Simulation summary

* Al2MoO4(SeO3)2 in Pnma: r2SCAN formation energy -1.98 eV/atom